With HSE06, we obtain for Y4BiSb3 [Cmmm] (at 2 GPa) a DOS within ~0.2 eV of E_F of 0.093 states/eV per atom.

Calculations on Mn6S4SeTe [Cm] with PET-OMat-S (machine-learned potential) (remark: not the ground state) yield a cell volume per atom of 24.3 A^3/atom.

Calculations on Hg2Mg3Se2Te3 [Imm2] with MACE-MPA-0 (machine-learned potential) yield a cell volume per atom of 33.1 A^3/atom.

With HSE06+D3(BJ), we obtain for SnHf2Se4Te2 [C2/m] (on the lattice of Hf2TiSe4Te2) a computed bandgap of 0.00 eV.

With SevenNet-l3i5 (machine-learned potential), we obtain for Bi3Sr4SbO14 [C2/m] (remark: without LO-TO splitting) a maximum zone-center phonon frequency (no LO-TO splitting) of 667 cm-1.

Calculations on CoNi6Sb [P4/mmm] with GAM yield a DOS within ~0.2 eV of E_F of 1.284 states/eV per atom, a spin polarization near the Fermi level of -75.03 % and a max. atomic spin moment m_s of 2.055 μ_B.

With mBEEF, we obtain for Ni9CrSc2 [P4/mmm] (remark: doubtful: the run may have ended in a false, metastable or unconverged electronic or spin state) a spin polarization near the Fermi level of 18.97 %.

With TPSS, we obtain for HgZnMg4As4 [P3m1] (-1.5% uniaxial strain along [0001]) a strong optical absorption onset E_onset at 10 μm⁻¹ of 1.422 eV, an optical reflectance for 589 nm light of 43.83 %, a 589 nm refractive index of 4.407, an extinction coefficient at 589 nm of 1.466, a 193 nm refractive index of 0.913 and an extinction coefficient at 193 nm of 2.390.